Within DFT (r2SCAN), rhombohedral K2PbC2O6 (R-3m, rhombohedral) is found to have an electron density-of-states effective mass of 1.4 m_0, an effective density of states in the conduction band at 300 K of 4.1e+19 cm⁻³, an energy separation between the two lowest conduction bands of 1.94 eV, a hole effective mass mh* of 2.6 m_0, a density-of-states mass md* for holes of 3.6 m_0 and a valence band effective density of states Nv at 300 K of 1.7e+20 cm⁻³. Within DFT (r2SCAN), Rb2KAgF6 (I4/m) is found to have an energy above the ground-state hull of 0.0 meV/atom, a cohesive energy (E_coh) of 3.39 eV atom⁻¹ and a calculated density of 3.89 g/cm^3. rhombohedral PaCsBr6 (R-3m, rhombohedral) was studied in r2SCAN+rVV10, where its energy spacing of the two uppermost valence bands equals 0.00 eV. hexagonal Al3Ga2NiHf3 (P-62m, hexagonal) was studied in DFT (r2SCAN), where its worst-axis resistivity scaling figure of merit ρ0 × λ equals 24.4 ×10⁻¹⁶ Ω m². Within DFT (r2SCAN), orthorhombic RhPdCuS4 (Imma, orthorhombic) is found to have an average Cu Bader charge of 0.61 e, an average Pd Bader charge of 0.60 e, an average Rh Bader charge of 0.65 e and an average S Bader charge of -0.46 e. Within hybrid DFT (HSE06), triclinic C13H9Cl2N5 (P-1, triclinic) is found to have a calculated smallest valence-to-conduction band separation at the same k-point of 4.21 eV and a calculated band gap including spin-orbit coupling of 4.14 eV. ZrTaSi (Pnma) was studied in DFT (r2SCAN), where its Ta quadrupolar coupling constant CQ (absolute value) equals 696 MHz, its maximum tantalum nuclear quadrupole resonance (NQR) frequency equals 145 MHz, its silicon electric field gradient (Vzz) equals -1.48 ×10²¹ V/m² and its ηQ(Si) equals 0.49. rhombohedral NpC (R-3m, rhombohedral) was studied in DFT (r2SCAN), where its magnitude of the Np spin magnetic moment with spin-orbit coupling equals 2.53 μ_B, its magnitude of the C spin magnetic moment with spin-orbit coupling equals 0.25 μ_B and its total spin magnetic moment with spin-orbit coupling equals 2.86 μB per formula unit. Within DFT (r2SCAN), monoclinic BiCm3O3 (C2/m, monoclinic) is found to have a hole effective mass along the b axis of 0.11 m_0, a mh* at 5° from [101] of 5.7 m_0 and a mh* at 3° from [10−1] of 9.4 m_0. tetragonal Pt6La2SiB (I4mm, tetragonal) was studied in DFT (r2SCAN), where its stiffness coefficient c11 equals 234 GPa, its stiffness coefficient c12 equals 118 GPa, its stiffness coefficient c13 equals 129 GPa, its stiffness coefficient c33 equals 243 GPa, its stiffness coefficient c44 equals 60.3 GPa and its stiffness coefficient c66 equals 49.5 GPa. cubic CuPtMgY (F-43m, cubic) was studied in DFT (r2SCAN), where its nearest-neighbour Mg–Pt distance equals 2.88 Å, its nearest-neighbour Y–Cu distance equals 2.88 Å and its nearest-neighbour Y–Pt distance equals 2.88 Å. YAu5 (Cm) was studied in DFT (r2SCAN), where its absorption cross section per unit volume of a small sphere in water from 400 to 700 nm equals 18 μm²/μm³ and its absorption cross section per unit volume of a small sphere in water from 700 to 1350 nm equals 6.4 μm²/μm³. PdSnP (P21/c) was studied in DFT (r2SCAN), where its N(EF) with SOC equals 0.14 per eV per atom. Within DFT (r2SCAN), tetragonal Mo8Ti (I4/mmm, tetragonal) is found to have a L* (CIELAB colour) of 81, a CIELAB red-green coordinate a* of -2, a CIELAB b* of 1 and a CIELAB chroma C* of 2. Within DFT (r2SCAN), tetragonal AlGaNi6 (P4/mmm, tetragonal) is found to have a μ_Al of -0.03 μ_B. Within DFT (r2SCAN), rhombohedral Al4PtScGe2 (R-3m, rhombohedral) is found to have a calculated band gap Eg of 0.00 eV.